Within r2SCAN with HSE06 band edges, Cr_Mg in ordered Mg0.5Zn0.5O (space group Pmc21) (ordered alloy, under the most favorable growth conditions for the defect, Δμ_Cr = -1.46 eV and Δμ_Mg = -2.66 eV relative to the elemental phases) (remark: the host itself is unstable; the chemical potentials are unsure; an unsure finite-size correction; not checked against measurements) is found to have a defect formation energy ΔH_D,q (q = +3, E_F = E_V) of -3.79 eV.
Si_Ga in ordered Ga0.5Al0.5Sb (space group P-4m2) (ordered alloy, under the most favorable growth conditions for the defect, Δμ_Si = 0 eV and Δμ_Ga = -0.41 eV relative to the elemental phases) was studied in r2SCAN+rVV10 with HSE06 band edges + a hydrogenic model with r2SCAN's band mass (remark: not checked against measurements), where its defect formation energy ΔH_D,q (q = 0, E_F = E_V) equals 1.21 eV.
Within HSE06, Gd_Zr in monoclinic zirconia (space group P21/c) (chemical potentials referenced to the elemental phases) (remark: a hybrid suits this metal reservoir poorly; the guest's 4f shell is frozen; not checked against measurements) is found to have a defect formation energy ΔH_D,q (q = +1, E_F = E_V) of 2.18 eV.
Co_i in ordered In0.5Al0.5P (space group P-4m2) (growth conditions chosen to minimise the dopant's formation energy, Co chemical potential -0.33 eV referenced to the element) was studied in r2SCAN with HSE06 band edges (remark: a lower state may be missing; the defect may not keep this charge in a larger cell; an unsure finite-size correction; not checked against measurements), where its defect formation energy ΔH_D,q (q = +3, E_F = E_V) equals 1.43 eV.
Within r2SCAN with HSE06 band edges, C_O in macedonite (lead titanate) (Wyckoff position 2c, coordinated by 2 Ti at an average distance of 1.97 Å, most favourable growth conditions, Δμ_C = 0 eV and Δμ_O = -2.69 eV relative to the elemental phases) (remark: an unsure finite-size correction; not checked against measurements) is found to have a defect formation energy ΔH_D,q (q = +6, E_F = E_V) of -4.46 eV.
Within r2SCAN with HSE06 band edges, Pd on Si's site in ZrSiO4 (space group I41/amd) (in the growth that favours it most, with chemical potentials relative to the elements of -0.08 eV for Pd and -7.11 eV for Si) (remark: not converged with the cell's size; not checked against measurements) is found to have a defect formation energy ΔH_D,q (q = +2, E_F = E_V) of 2.44 eV, a defect formation energy ΔH_D,q (q = +1, E_F = E_V) of 2.82 eV, a defect formation energy ΔH_D,q (q = 0, E_F = E_V) of 4.25 eV, a defect formation energy ΔH_D,q (q = -1, E_F = E_V) of 6.63 eV, a defect formation energy ΔH_D,q (q = -2, E_F = E_V) of 10.28 eV and a defect formation energy ΔH_D,q (q = -3, E_F = E_V) of 15.15 eV.
Au_Mo in orthorhombic molybdenum trioxide (under the most favourable growth conditions for the dopant, Δμ_Au = 0 eV and Δμ_Mo = -4.98 eV relative to the elemental phases) was studied in r2SCAN+rVV10 with HSE06 band edges (remark: an unsure finite-size correction; not checked against measurements), where its defect formation energy ΔH_D,q (q = -5, E_F = E_V) equals 18.67 eV.
Within r2SCAN with HSE06 band edges, Cd_Si in HfSiO4 (hafnium silicate) (space group I41/amd) (under the most favourable growth conditions for the dopant, Δμ_Cd = -1.51 eV and Δμ_Si = -7.1 eV relative to the elemental phases) (remark: not converged with the cell's size; not checked against measurements) is found to have a defect formation energy ΔH_D,q (q = +2, E_F = E_V) of 3.55 eV, a defect formation energy ΔH_D,q (q = +1, E_F = E_V) of 4.42 eV, a defect formation energy ΔH_D,q (q = 0, E_F = E_V) of 6.30 eV, a defect formation energy ΔH_D,q (q = -2, E_F = E_V) of 10.29 eV, a defect formation energy ΔH_D,q (q = -3, E_F = E_V) of 17.47 eV and an E_form (E_F at midgap) of 3.05 eV.
Vanadium on the Ga site in luzonite-type Ga0.75Al0.25As (ordered alloy, under the most favorable growth conditions for the defect, Δμ_V = -0.57 eV and Δμ_Ga = -0.15 eV relative to the elemental phases) was studied in r2SCAN with HSE06 band edges (remark: not converged with the cell's size; not checked against measurements), where its defect formation energy ΔH_D,q (q = +1, E_F = E_V) equals 1.40 eV.
Ni on Zn's site in MgZnSe2 (space group P-4m2) (an ordered alloy, in the growth that favours it most, with chemical potentials relative to the elements of 0 eV for Ni and -0.91 eV for Zn) was studied in r2SCAN+rVV10 with HSE06 band edges (remark: a lower state may be missing; not checked against measurements), where its defect formation energy ΔH_D,q (q = +2, E_F = E_V) equals 1.17 eV.
B_O in B-tantalum pentoxide (space group C2/c) (site 8f, 2 × Ta, mean distance 1.92 Å, growth optimized for incorporation, Δμ(B) = -0.82 eV, Δμ(O) = -3.95 eV vs. elemental references) was studied in r2SCAN with HSE06 band edges (remark: not checked against measurements), where its defect formation energy ΔH_D,q (q = +4, E_F = E_V) equals -10.44 eV, its defect formation energy ΔH_D,q (q = +3, E_F = E_V) equals -7.56 eV, its defect formation energy ΔH_D,q (q = +2, E_F = E_V) equals -2.93 eV, its defect formation energy ΔH_D,q (q = +1, E_F = E_V) equals 0.48 eV, its defect formation energy ΔH_D,q (q = 0, E_F = E_V) equals 4.45 eV and its defect formation energy ΔH_D,q (q = -1, E_F = E_V) equals 8.54 eV.
Co_In in ZnInGaO4 (indium gallium zinc oxide) (space group R3m) (under the most favourable growth conditions for the dopant, Δμ_Co = 0 eV and Δμ_In = -0.98 eV relative to the elemental phases) was studied in r2SCAN with HSE06 band edges (remark: not checked against measurements), where its defect formation energy ΔH_D,q (q = +1, E_F = E_V) equals 0.05 eV, its defect formation energy ΔH_D,q (q = 0, E_F = E_V) equals 1.21 eV, its defect formation energy ΔH_D,q (q = -1, E_F = E_V) equals 3.83 eV and its E_form (E_F at midgap) equals 1.21 eV.
Within r2SCAN with HSE06 band edges, Rh_Y in YAl3N4 (space group Cm) (ordered alloy, under the most favorable growth conditions for the defect, Δμ_Rh = -0.1 eV and Δμ_Y = -2.89 eV relative to the elemental phases) (remark: the host itself is unstable; the chemical potentials are unsure; an unsure finite-size correction; not checked against measurements) is found to have a defect formation energy ΔH_D,q (q = +4, E_F = E_V) of -0.33 eV, a defect formation energy ΔH_D,q (q = +3, E_F = E_V) of -1.04 eV and a defect formation energy ΔH_D,q (q = -3, E_F = E_V) of 11.72 eV.
Within r2SCAN with HSE06 band edges, Ta_Ge in Ge (germanium) (under the most favourable growth conditions for the dopant, Δμ_Ta = -0.67 eV and Δμ_Ge = 0 eV relative to the elemental phases) (remark: an unsure finite-size correction; not checked against measurements) is found to have a defect formation energy ΔH_D,q (q = +1, E_F = E_V) of 3.76 eV and a defect formation energy ΔH_D,q (q = 0, E_F = E_V) of 3.71 eV.
Within r2SCAN with HSE06 band edges, Cl_i in ordered Ga0.75Al0.25P (space group P-43m) (ordered alloy, under the most favorable growth conditions for the defect, Δμ_Cl = -1.88 eV relative to the elemental phase) (remark: a lower state may be missing; not checked against measurements) is found to have a defect formation energy ΔH_D,q (q = +1, E_F = E_V) of 3.26 eV, a defect formation energy ΔH_D,q (q = -1, E_F = E_V) of 6.12 eV and an E_form (E_F at midgap) of 4.40 eV.
Within r2SCAN with HSE06 band edges, Si_Sr in orthorhombic strontium bismuth tantalate (space group Cmc21) (under the most favourable growth conditions for the dopant, Δμ_Si = -4.79 eV and Δμ_Sr = -5.01 eV relative to the elemental phases) (remark: not checked against measurements) is found to have a defect formation energy ΔH_D,q (q = +2, E_F = E_V) of -1.94 eV, a defect formation energy ΔH_D,q (q = 0, E_F = E_V) of 5.10 eV and an E_form (E_F at midgap) of 1.83 eV.
Mn_i in Si2CN4 (silicon carbodiimide nitride) (space group Aea2) (with the chemical potential of manganese at -1.38 eV with respect to the elemental reference phase) was studied in r2SCAN with HSE06 band edges (remark: a lower state may be missing; the host itself is unstable; the chemical potentials are unsure; an unsure finite-size correction; not checked against measurements), where its defect formation energy ΔH_D,q (q = +3, E_F = E_V) equals -1.53 eV, its defect formation energy ΔH_D,q (q = +2, E_F = E_V) equals -2.10 eV and its defect formation energy ΔH_D,q (q = -3, E_F = E_V) equals 17.41 eV.
Within r2SCAN+rVV10 with HSE06 band edges, Zn_i in stibnite antimony trisulfide (growth conditions chosen to minimise the dopant's formation energy, Zn chemical potential -1.42 eV referenced to the element) (remark: a lower state may be missing; not checked against measurements) is found to have a defect formation energy ΔH_D,q (q = +2, E_F = E_V) of -0.95 eV, a defect formation energy ΔH_D,q (q = +1, E_F = E_V) of 0.53 eV, a defect formation energy ΔH_D,q (q = 0, E_F = E_V) of 1.28 eV and an E_form (E_F at midgap) of 0.87 eV.
Zn_Pb in rock-salt lead selenide (under the most favourable growth conditions for the dopant, Δμ_Zn = -1.66 eV and Δμ_Pb = -1.33 eV relative to the elemental phases) was studied in r2SCAN+rVV10 with HSE06 band edges (remark: not checked against measurements), where its defect formation energy ΔH_D,q (q = 0, E_F = E_V) equals 0.97 eV and its E_form (E_F at midgap) equals 0.97 eV.
Within r2SCAN with HSE06 band edges, Pd_Ti in rhombohedral barium titanate (under the most favourable growth conditions for the dopant, Δμ_Pd = -0.08 eV and Δμ_Ti = -8.65 eV relative to the elemental phases) (remark: not converged with the cell's size; a lower state may be missing; not checked against measurements) is found to have a defect formation energy ΔH_D,q (q = -4, E_F = E_V) of 12.05 eV.
Within r2SCAN with HSE06 band edges, Pb_In in InN (indium nitride) (for atomic reservoirs at Δμ(Pb) = 0 eV and Δμ(In) = 0 eV, zero being the pure element) (remark: an unsure finite-size correction; not checked against measurements) is found to have a defect formation energy ΔH_D,q (q = +1, E_F = E_V) of 0.35 eV and an E_form (E_F at midgap) of 0.69 eV.
Ir_Al in YAG (YAG) (space group Ia-3d) (Wyckoff 16a site with 6 O neighbours, mean distance 1.92 Å, chemical potentials set to the elemental phases) was studied in HSE06 (remark: a hybrid suits this metal reservoir poorly; not checked against measurements), where its defect formation energy ΔH_D,q (q = -1, E_F = E_V) equals 12.61 eV, its defect formation energy ΔH_D,q (q = -2, E_F = E_V) equals 18.45 eV and its defect formation energy ΔH_D,q (q = -4, E_F = E_V) equals 30.18 eV.
Zr_Mg in magnesium aluminate spinel (under the most favourable growth conditions for the dopant, Δμ_Zr = -0.87 eV and Δμ_Mg = -1.05 eV relative to the elemental phases) was studied in r2SCAN with HSE06 band edges (remark: not checked against measurements), where its defect formation energy ΔH_D,q (q = +2, E_F = E_V) equals -7.20 eV, its defect formation energy ΔH_D,q (q = +1, E_F = E_V) equals -1.85 eV, its defect formation energy ΔH_D,q (q = 0, E_F = E_V) equals 4.68 eV and its E_form (E_F at midgap) equals -0.02 eV.
Within r2SCAN with HSE06 band edges, Pt_Cd in hawleyite (cadmium sulfide) (under the most favourable growth conditions for the dopant, Δμ_Pt = -0.14 eV and Δμ_Cd = -0.66 eV relative to the elemental phases) (remark: not checked against measurements) is found to have a defect formation energy ΔH_D,q (q = +2, E_F = E_V) of 1.49 eV, a defect formation energy ΔH_D,q (q = +1, E_F = E_V) of 1.47 eV, a defect formation energy ΔH_D,q (q = 0, E_F = E_V) of 2.42 eV, a defect formation energy ΔH_D,q (q = -1, E_F = E_V) of 4.18 eV, a defect formation energy ΔH_D,q (q = -2, E_F = E_V) of 6.70 eV and an E_form (E_F at midgap) of 2.42 eV.
Fe_i in ZnTe (zinc telluride) (chemical potentials referenced to the elemental phases) was studied in HSE06 (remark: a lower state may be missing; the guest may have taken a host atom's site; a hybrid suits this metal reservoir poorly; not checked against measurements), where its defect formation energy ΔH_D,q (q = 0, E_F = E_V) equals 2.52 eV and its defect formation energy ΔH_D,q (q = -1, E_F = E_V) equals 4.53 eV.
Rh_Zr in ordered Hf0.5Zr0.5O2 (space group P21) (ordered alloy, under the most favorable growth conditions for the defect, Δμ_Rh = -0.32 eV and Δμ_Zr = -8.68 eV relative to the elemental phases) was studied in r2SCAN with HSE06 band edges (remark: not checked against measurements), where its defect formation energy ΔH_D,q (q = +2, E_F = E_V) equals -0.49 eV, its defect formation energy ΔH_D,q (q = +1, E_F = E_V) equals 0.31 eV, its defect formation energy ΔH_D,q (q = 0, E_F = E_V) equals 1.65 eV, its defect formation energy ΔH_D,q (q = -1, E_F = E_V) equals 3.73 eV, its defect formation energy ΔH_D,q (q = -2, E_F = E_V) equals 7.33 eV and its defect formation energy ΔH_D,q (q = -3, E_F = E_V) equals 11.34 eV.
Within HSE06, B_Sb in ordered AlSb0.75As0.25 (space group P-43m) (atomically ordered alloy, each species in equilibrium with its pure elemental phase) (remark: not converged with the cell's size; not checked against measurements) is found to have a defect formation energy ΔH_D,q (q = -1, E_F = E_V) of 3.58 eV.
Within r2SCAN with HSE06 band edges, Li_i in ordered In0.25Al0.75P (space group P-43m) (ordered alloy, under the most favorable growth conditions for the defect, Δμ_Li = -0.98 eV relative to the elemental phase) (remark: a lower state may be missing; not checked against measurements) is found to have a defect formation energy ΔH_D,q (q = +1, E_F = E_V) of -0.78 eV and an E_form (E_F at midgap) of 0.42 eV.
Au_La in rhombohedral lanthanum aluminate (space group R-3c) (under the most favourable growth conditions for the dopant, Δμ_Au = 0 eV and Δμ_La = -8.14 eV relative to the elemental phases) was studied in r2SCAN with HSE06 band edges (remark: not checked against measurements), where its defect formation energy ΔH_D,q (q = +2, E_F = E_V) equals 2.87 eV, its defect formation energy ΔH_D,q (q = -1, E_F = E_V) equals 5.52 eV, its defect formation energy ΔH_D,q (q = -2, E_F = E_V) equals 7.26 eV, its defect formation energy ΔH_D,q (q = -3, E_F = E_V) equals 12.15 eV and its E_form (E_F at midgap) equals 1.94 eV.
Sn_Te in BiSbTe3 (space group P2/m) (ordered-alloy host, defect on the 2n Wyckoff position with 1 Sb and 2 Bi neighbours (mean distance 3.04 Å), growth extreme that favours the defect, μ_Sn − μ_Sn(elemental) = -0.35 eV, μ_Te − μ_Te(elemental) = -0.22 eV) was studied in r2SCAN+rVV10 with HSE06 band edges (remark: an unsure finite-size correction; not checked against measurements), where its defect formation energy ΔH_D,q (q = -2, E_F = E_V) equals 1.84 eV and its E_form (E_F at midgap) equals 1.23 eV.
Ni_i in ordered AlSb0.125As0.875 (space group F-43m) (ordered alloy, under the most favorable growth conditions for the defect, Δμ_Ni = -0.8 eV relative to the elemental phase) was studied in r2SCAN with HSE06 band edges (remark: a lower state may be missing; the defect may not keep this charge in a larger cell; not checked against measurements), where its defect formation energy ΔH_D,q (q = -1, E_F = E_V) equals 4.07 eV.
Within r2SCAN with HSE06 band edges, Pt_Mg in ordered Mg0.125Zn0.875Se (space group F-43m) (ordered alloy, under the most favorable growth conditions for the defect, Δμ_Pt = -0.21 eV and Δμ_Mg = -2.36 eV relative to the elemental phases) (remark: not checked against measurements) is found to have a defect formation energy ΔH_D,q (q = +2, E_F = E_V) of 1.03 eV, a defect formation energy ΔH_D,q (q = +1, E_F = E_V) of 1.11 eV, a defect formation energy ΔH_D,q (q = 0, E_F = E_V) of 1.95 eV, a defect formation energy ΔH_D,q (q = -1, E_F = E_V) of 3.75 eV, a defect formation energy ΔH_D,q (q = -2, E_F = E_V) of 6.06 eV and an E_form (E_F at midgap) of 1.95 eV.